crystal, space group, method, net magnetic moment μ [μB/atom]
MgAl₂S₄, "R3̄m, no. 166", DFT (r2SCAN), 0.0
SrCu2(BO3)2, I4/mcm, DFT (r2SCAN), 0.0